## amorphous InGaZnO4 (cooled at 270 K/ps), O atom (bonded to 3 In and 1 Zn; to 2 In, 1 Ga and 1 Zn without the defect; 2.38 Å from the defect) at an O vacancy holding two H (charge +2; as one H on metal and a hydroxyl; the missing O was bonded to 3 Zn; nearest metals Zn at 1.8 Å, Zn at 2.2 Å, Zn at 2.5 Å, Zn at 3.2 Å and In at 3.7 Å)
r2SCAN meta-GGA results
remark: such values missed their lab check; a learned potential made the glass
¹⁷O quadrupole coupling C_Q (eQV_zz/h): 3.94 MHz
electric field gradient asymmetry parameter: 0.35